Crystal & System & Theory & Remark & Fermi velocity relative to that of the undoped band, corrected for supercell zone folding & Unfolded-band spectral weight at k$_F$ [%] & Fraction of the band's weight on hydrogen at the Fermi surface [%] & Percentage contribution of the replaced atom to the undoped band at the Fermi level [%] \\
\hline
MgZnO$_2$:H (space group Pmc2₁) with H substituting 6.25% of O, [H_O] = 2.6×10²¹ cm⁻³ & ordered alloy, periodic array of neutral dopants, site beside 2 Mg and 2 Zn, at the undoped r2SCAN lattice, site symmetry m, no spin-orbit coupling & LAK on r2SCAN geometries & not checked against measurements; another form is close in energy, and other methods may prefer it & 0.83 & 78 & 1.4 & 3.5 \\